Computed values

At the PET-OMat-S (machine-learned potential) level, Ta3NbAu8 (Immm) shows an E_f of -0.09 eV/atom.
At the DFT (r2SCAN) level, a neutral Cd vacancy defect (Vac_Cd) (site 4 of 6) in MgCd6SeTe6 (R3m) (42-atom simulation cell) shows a mean outward relaxation of the nearest neighbours around the defect of -0.248 Å and a greatest distance moved by any host atom of 0.290 Å.
According to DFT (PBEsol), the (100) face of SrCa2Pd2 (P4/mbm) (d_slab = 11.8 Å) (remark: doubtful) has an electronic density of states near the Fermi level (within about 0.2 eV) of 0.376 states/eV per atom.
According to hybrid DFT (HSE06), a neutral Ga vacancy defect (Vac_Ga) (next to 1 As and 3 P) in Ga4P3As (P222_1) (32-atom host supercell, chemical potentials taken from the elemental phases) (remark: doubtful: it includes the strain energy of another functional's geometry) has a ΔEf of 4.91 eV.
According to DFT (PBEsol), the (11-20) face of NbRuGe (P-6m2) (d_slab = 6.4 Å) has a surface energy σ of 2.49 J/m2.
At the DFT (r2SCAN) level, the (101) face of Ti6C2N (P4_2/mnm) (d_slab = 8.7 Å) shows a work function of 3.32 eV.
At the mBEEF level, a neutral Cu-on-Ta antisite (Cu_Ta) (14-fold site) in Ta4Cu3 (P6/mmm) (28-atom simulation cell) shows an electronic density of states near the Fermi level (within about 0.4 eV) of 0.835 states/eV per atom.
At the DFT (PBEsol) level, the (001) face of YRe4Si2 (P4_2/mnm) (d_slab = 8.2 Å) shows an electronic density of states near the Fermi level (within about 0.2 eV) of 0.653 states/eV per atom.
At the HISS level, SrLaPt2P2 (P6_3/mmc) shows an electronic density of states near the Fermi level (within about 0.4 eV) of 0.202 states/eV per atom.
At the r2SCAN+rVV10 level, an Au dopant on a Cu site (Au_Cu) in MgCu2In (P6_3/mmc) (substitution level 1/12) shows an electronic density of states near the Fermi level (within about 0.4 eV) of 0.263 states/eV per atom.
According to DFT (r2SCAN), the (100) face of Ni8SnAs2 (P-1) (d_slab = 12.3 Å) has an avg. NN distance rNN of 2.335 Å, a film thickness t from the outermost nuclear positions of 11.35 Å and a separation of the closest pair of atoms of 2.249 Å.
According to PET-OMAD-S (machine-learned potential), a neutral vanadium-on-Ta antisite in TaVRh6 (P4/mmm) (32-atom host supercell, chemical potentials taken from the elemental phases) has a ΔEf of 0.91 eV.